Calculated properties

According to LAK on r²SCAN geometries, an O atom (bonded to 2 In and 1 Ga; 1.80 Å from the defect) at interstitial H (charge +1; as a hydroxyl; nearest metals In at 2.5 Å, In at 2.7 Å, In at 2.7 Å, Ga at 2.7 Å and Ga at 2.8 Å) in InGaZnO4 in the amorphous phase (remark: such values missed their lab check; a learned potential made the glass) has a ¹⁷O quadrupolar coupling constant C_Q of 2.87 MHz.